1. isolated F⁰–Ba⁰ atom pair, lowest electronic state found, classical scattering by the repulsive part of the potential, by centre-of-mass energy: scalar-relativistic PBE0 (remark: not checked against measurements) momentum-transfer cross section (at 100 eV) 3.21 Å², momentum-transfer cross section (at 300 eV) 2.02 Å², momentum-transfer cross section (at 1000 eV) 1.00 Å², momentum-transfer cross section (at 3000 eV) 0.465 Å²
2. isolated Al⁰–Zn⁰ atom pair, lowest electronic state found, classical scattering by the repulsive part of the potential, by centre-of-mass energy: scalar-relativistic LDA (remark: not checked against measurements) momentum-transfer cross section (at 100 eV) 2.91 Å², momentum-transfer cross section (at 300 eV) 1.74 Å², momentum-transfer cross section (at 1000 eV) 0.859 Å², momentum-transfer cross section (at 3000 eV) 0.397 Å²
3. isolated Mn⁰–Pt⁰ atom pair, lowest electronic state found, classical scattering by the repulsive part of the potential, by centre-of-mass energy: scalar-relativistic ωB97M-V (remark: not checked against measurements) momentum-transfer cross section (at 100 eV) 4.17 Å², momentum-transfer cross section (at 300 eV) 2.71 Å², momentum-transfer cross section (at 1000 eV) 1.57 Å², momentum-transfer cross section (at 3000 eV) 0.873 Å²
4. isolated C⁰–Hg⁰ atom pair, lowest electronic state found, classical scattering by the repulsive part of the potential, by centre-of-mass energy: scalar-relativistic CCSD(T) (remark: not checked against measurements) momentum-transfer cross section (at 100 eV) 2.85 Å², momentum-transfer cross section (at 300 eV) 1.70 Å², momentum-transfer cross section (at 1000 eV) 0.857 Å², momentum-transfer cross section (at 3000 eV) 0.397 Å²
5. isolated F⁰–Os⁰ atom pair, lowest electronic state found, classical scattering by the repulsive part of the potential, by centre-of-mass energy: scalar-relativistic CCSD(T) (remark: not checked against measurements) momentum-transfer cross section (at 100 eV) 2.95 Å², momentum-transfer cross section (at 300 eV) 1.84 Å²
6. isolated Sr⁰–Ir⁰ atom pair, lowest electronic state found, classical scattering by the repulsive part of the potential, by centre-of-mass energy: scalar-relativistic ωB97M-V (remark: not checked against measurements) momentum-transfer cross section (at 100 eV) 4.90 Å², momentum-transfer cross section (at 300 eV) 3.27 Å², momentum-transfer cross section (at 1000 eV) 1.91 Å², momentum-transfer cross section (at 3000 eV) 1.05 Å²
7. isolated Br⁰–In⁰ atom pair, lowest electronic state found, classical scattering by the repulsive part of the potential, by centre-of-mass energy: scalar-relativistic Hartree-Fock (remark: not checked against measurements) momentum-transfer cross section (at 100 eV) 4.90 Å², momentum-transfer cross section (at 300 eV) 3.09 Å², momentum-transfer cross section (at 1000 eV) 1.74 Å², momentum-transfer cross section (at 3000 eV) 0.902 Å²
8. isolated Si⁰–Kr⁰ atom pair, lowest electronic state found, classical scattering by the repulsive part of the potential, by centre-of-mass energy: scalar-relativistic LDA (remark: not checked against measurements) momentum-transfer cross section (at 100 eV) 3.85 Å², momentum-transfer cross section (at 300 eV) 2.14 Å², momentum-transfer cross section (at 1000 eV) 1.03 Å², momentum-transfer cross section (at 3000 eV) 0.478 Å²
9. isolated Na⁰–Cs⁰ atom pair, lowest electronic state found, classical scattering by the repulsive part of the potential, by centre-of-mass energy: scalar-relativistic Hartree-Fock (remark: not checked against measurements; the basis may hold a barely bound electron too tightly) momentum-transfer cross section (at 3000 eV) 0.531 Å²
10. an isolated pair of neutral Rb and Pd atoms, lowest electronic state found, classical scattering by the repulsive part of the potential, by centre-of-mass energy: scalar-relativistic ωB97M-V (remark: not checked against measurements) momentum-transfer cross section (at 100 eV) 4.66 Å², momentum-transfer cross section (at 300 eV) 3.03 Å², momentum-transfer cross section (at 1000 eV) 1.72 Å², momentum-transfer cross section (at 3000 eV) 0.898 Å²
11. isolated Ga⁰–Ag⁰ atom pair, lowest electronic state found, classical scattering by the repulsive part of the potential, by centre-of-mass energy: scalar-relativistic MP2 (remark: not checked against measurements) momentum-transfer cross section (at 100 eV) 4.39 Å², momentum-transfer cross section (at 300 eV) 2.82 Å²
12. an isolated pair of neutral K and Tl atoms, lowest electronic state found, classical scattering by the repulsive part of the potential, by centre-of-mass energy: scalar-relativistic LDA (remark: not checked against measurements) momentum-transfer cross section (at 100 eV) 4.78 Å², momentum-transfer cross section (at 300 eV) 2.89 Å², momentum-transfer cross section (at 1000 eV) 1.56 Å², momentum-transfer cross section (at 3000 eV) 0.811 Å²
13. an isolated pair of neutral K and Xe atoms, lowest electronic state found, classical scattering by the repulsive part of the potential, by centre-of-mass energy: scalar-relativistic PBE0 (remark: not checked against measurements) momentum-transfer cross section (at 100 eV) 5.34 Å², momentum-transfer cross section (at 300 eV) 3.04 Å², momentum-transfer cross section (at 1000 eV) 1.47 Å², momentum-transfer cross section (at 3000 eV) 0.717 Å²
14. isolated Li⁰–Ca⁰ atom pair, lowest electronic state found, classical scattering by the repulsive part of the potential, by centre-of-mass energy: scalar-relativistic MP2 (remark: not checked against measurements) momentum-transfer cross section (at 100 eV) 1.75 Å², momentum-transfer cross section (at 300 eV) 0.766 Å², momentum-transfer cross section (at 1000 eV) 0.289 Å², momentum-transfer cross section (at 3000 eV) 0.0962 Å²
15. an isolated pair of neutral Li and Sb atoms, lowest electronic state found, classical scattering by the repulsive part of the potential, by centre-of-mass energy: scalar-relativistic Hartree-Fock (remark: not checked against measurements) momentum-transfer cross section (at 100 eV) 2.27 Å², momentum-transfer cross section (at 300 eV) 1.19 Å², momentum-transfer cross section (at 1000 eV) 0.492 Å², momentum-transfer cross section (at 3000 eV) 0.197 Å²
16. isolated K⁰–Cd⁰ atom pair, lowest electronic state found, classical scattering by the repulsive part of the potential, by centre-of-mass energy: scalar-relativistic CCSD(T) (remark: not checked against measurements) momentum-transfer cross section (at 100 eV) 4.35 Å², momentum-transfer cross section (at 300 eV) 2.56 Å², momentum-transfer cross section (at 1000 eV) 1.37 Å², momentum-transfer cross section (at 3000 eV) 0.677 Å²